Computed values

r²SCAN+rVV10 shifted to the HSE06 gap predicts that K<sub>5</sub>H<sub>4</sub>Br (space group R-3m) has a refractive index at 589 nm (across c) of 1.63 and a refractive index at 589 nm (along c) of 1.64.